{"compound": "self-trapped holes (a peroxide at charge +2) in amorphous In-Ga oxide (In:Ga = 1:2)", "system": "on atoms within a few Å of an O site at the top of the valence band, originally bonded to Ga at 1.84 Å, Ga at 1.88 Å, Ga at 1.96 Å, Fermi level at the conduction band minimum, against the perfect film", "method": "HISS", "remark": "a learned potential made the glass; not checked against measurements, and a related check on crystals missed; a single hole may be bound too weakly; one site in one model", "formation energy (charge +1) [eV]": 3.05}
{"compound": "CH3N(CH3)CH2CHN(CH3)CH3 adsorbed on δ-Ni2Si(100) (b < a < c setting) with Ni termination", "method": "r2SCAN+rVV10//rev-vdW-DF2", "remark": "the same calculation in rev-vdW-DF2 missed its lab check", "formation energy (against CH4(g), NH3(g) and H2(g)) [eV]": 4.37}
{"compound": "Si2 adsorbed on the (111) facet of NiSi2 with Si as the terminating layer", "method": "optB88-vdW//rev-vdW-DF2", "remark": "the same calculation in rev-vdW-DF2 missed its lab check; an adsorbate's atoms are at most weakly bonded to each other; some starts fell apart, so it may be short-lived", "formation energy (against SiH4(g) and H2(g)) [eV]": 0.76}
{"compound": "O interstitial in amorphous In-Ga-Zn-O (In:Ga:Zn = 5:1:6)", "system": "at a site where it rests at charge 0 as a peroxide ion, with O bonded to In at 2.20 Å, In at 2.28 Å, In at 2.55 Å, and O bonded to In at 2.23 Å, In at 2.28 Å, Zn at 2.40 Å, Fermi level at the conduction band minimum, against ½O2", "method": "DD-PBE0", "remark": "a learned potential made the glass; not checked against measurements, and a related check on crystals missed; one site in one model; includes a lasting rearrangement of the glass", "formation energy (charge -2) [eV]": -1.29}
{"compound": "F_i in a-InGaZnO4", "system": "fluoride site in the -1 state, F–cation distances 2.02 Å (Zn), 2.06 Å (Zn), 2.31 Å (In), E_F at the CB edge, w.r.t. ½F2", "method": "r²SCAN", "remark": "a learned potential made the glass; not checked against measurements; one site in one model", "formation energy (charge -1) [eV]": -2.99}
{"compound": "N/Ti-terminated TiN(100) with adsorbed Ti(HCl)(NH)Cl", "method": "r2SCAN+rVV10//rev-vdW-DF2", "remark": "the same calculation in rev-vdW-DF2 missed its lab check", "formation energy (against Ti(s), HCl(g), NH3(g) and H2(g)) [eV]": -3.18}
{"compound": "Al/Ir-terminated IrAl(110) with adsorbed AlH(CH3)2F", "method": "RPBE//rev-vdW-DF2", "remark": "the same calculation in rev-vdW-DF2 missed its lab check; a bond is so stretched that an adsorbate may be little more than its pieces; some starts fell apart, so it may be short-lived", "formation energy (against Al(s), CH4(g), HF(g) and H2(g)) [eV]": -1.48}
{"compound": "Cp adsorbed on Al/Ni-terminated NiAl(110) precovered with 2.1 I per nm²", "system": "in-plane cell area 0.94 nm²", "method": "optB88-vdW//rev-vdW-DF2", "remark": "the same calculation in rev-vdW-DF2 missed its lab check on clean surfaces", "formation energy (against CH4(g) and H2(g)) [eV]": 5.30, "change in adsorption energy from the clean surface (positive if weaker) [eV]": -0.17}
{"compound": "surface-bound Mo(NH2)Br2 on (001)-oriented, Mo/N-terminated beta-phase Mo2N", "method": "r2SCAN+rVV10//rev-vdW-DF2", "remark": "the same calculation in rev-vdW-DF2 missed its lab check; some starts fell apart, so it may be short-lived", "formation energy (against Mo(s), HBr(g), NH3(g) and H2(g)) [eV]": -4.36}
{"compound": "one N atom replacing one O atom in amorphous In-Ga oxide (In:Ga atomic ratio 3:1)", "system": "O site originally coordinated by two Ga (1.89, 1.98 Å) and two In (2.15, 2.45 Å), Fermi level at the CBM, relative to ½N2 and ½O2", "method": "HISS", "remark": "a learned potential made the glass; not checked against measurements, and a related check on crystals missed; one site in one model", "formation energy (charge +1) [eV]": 5.27, "formation energy (charge -1) [eV]": 3.84}
{"compound": "amorphous indium zinc oxide (In:Zn = 5:1 in atomic ratio) with interstitial fluorine", "system": "fluoride site in the -1 state, F bound to 2 In (2.11, 2.12 Å), E_F at the CB edge, ref. ½F2", "method": "DD-PBE0", "remark": "a learned potential made the glass; not checked against measurements; one site in one model", "formation energy (charge -1) [eV]": -3.18}
{"compound": "CH2CHCHC adsorbed on the (10-12) facet of NbSi2 with Si as the terminating layer", "method": "optB88-vdW//rev-vdW-DF2", "remark": "the same calculation in rev-vdW-DF2 missed its lab check", "formation energy (against CH4(g) and H2(g)) [eV]": 3.68}
{"compound": "MoCp adsorbed on Mo(111)", "method": "optB88-vdW//rev-vdW-DF2", "remark": "the same calculation in rev-vdW-DF2 missed its lab check", "formation energy (against Mo(s), CH4(g) and H2(g)) [eV]": 3.34}
{"compound": "Al/Co-terminated CoAl(110) with adsorbed Co(PF2)", "method": "optB88-vdW//rev-vdW-DF2", "remark": "the same calculation in rev-vdW-DF2 missed its lab check", "formation energy (against Co(s), HF(g), PH3(g) and H2(g)) [eV]": -1.42}
{"compound": "adsorbed B atom on γ-TiAl(110) with Al termination", "method": "optB88-vdW//rev-vdW-DF2", "remark": "the same calculation in rev-vdW-DF2 missed its lab check", "formation energy (against BH3(g) and H2(g)) [eV]": -0.32}
{"compound": "interstitial O in amorphous In-Ga-Zn oxide (In:Ga:Zn = 2:1:2)", "system": "at a site where it rests at charge 0 as a peroxide ion, with O bonded to Ga at 2.12 Å, In at 2.23 Å, and O bonded to Ga at 1.94 Å, Zn at 1.97 Å, Fermi level at the conduction band minimum, against ½O2", "method": "HSE06", "remark": "a learned potential made the glass; not checked against measurements, and a related check on crystals missed; one site in one model", "formation energy (charge 0) [eV]": 1.05, "formation energy (charge -2) [eV]": -0.30}